{"formula": "CdGe₂O₅", "sg": "P-1", "case": "(1 0 0)-oriented surface, 9.7 Å film", "xc": "r2SCAN meta-GGA", "CBM depth below vacuum [eV]": 4.96}
{"formula": "ordered Sn₀.₁₂₅Ge₀.₂₅Si₀.₆₂₅", "sg": "I-42m", "case": "Sb-for-Si substitution (Sb_Si) (next to 4 Si), 1 in 25", "xc": "r2SCAN meta-GGA", "ΔE_sub [eV]": 1.22}
{"formula": "Y5AgZn2", "sg": "Fmmm", "case": "Ca substituting for Y (15-fold site), 1 in 20", "xc": "r2SCAN meta-GGA", "ΔE_sub [eV]": 0.26}
{"formula": "CsIF", "sg": "I4/mmm", "xc": "SevenNet-l3i5+D3(BJ) (machine-learned potential)", "elastic tensor component C44 [GPa]": 3.59, "isotropic Poisson ratio (VRH)": 0.344, "longitudinal sound velocity v_l (polycrystalline) [km/s]": 2.329, "transverse sound velocity v_t of the polycrystalline aggregate [km/s]": 1.137, "Debye temperature (elastic) [K]": 117.0}
{"formula": "CaCo₅Zn₇", "sg": "C2", "case": "neutral Zn-on-Co antisite (Zn_Co) (next to 4 Co and 6 Zn), 26-atom cell", "xc": "r2SCAN meta-GGA", "density of states N(E) averaged over approximately E_F ± 0.4 eV [states/eV per atom]": 0.419, "degree of spin polarisation around E_F [%]": -16.99, "total spin moment m_s of the cell [μ_B]": 12.61, "highest spin moment of any atom [μ_B]": 1.835}
{"formula": "LN-type ZnTiO₃", "case": "Ca-for-Zn substitution (Ca_Zn), 1 in 8", "xc": "DFT (PBEsol)", "ΔE_sub [eV]": -3.49}
{"formula": "TaCo₃", "sg": "I4/mmm", "case": "Mo-for-Ta substitution (Mo_Ta), 12.5% Mo", "xc": "r2SCAN meta-GGA", "density of states N(E) averaged over approximately E_F ± 0.4 eV [states/eV per atom]": 0.877, "degree of spin polarisation around E_F [%]": -61.15, "total spin moment m_s of the cell [μ_B]": 22.58, "highest spin moment of any atom [μ_B]": 1.332}
{"formula": "SrPt3Ga2", "sg": "P6/mmm", "xc": "SevenNet-0 (machine-learned potential)", "volume per atom [A^3/atom]": 18.9}